Simulation summary

With r2SCAN meta-GGA, we obtain for LaGaOS2 (Pca21) a mean on-site interatomic force constant (IFC) for La of 169 N/m, a mean on-site interatomic force constant (IFC) for Ga of 192 N/m, a mean on-site interatomic force constant (IFC) for O of 130 N/m and a mean on-site interatomic force constant (IFC) for S of 139 N/m.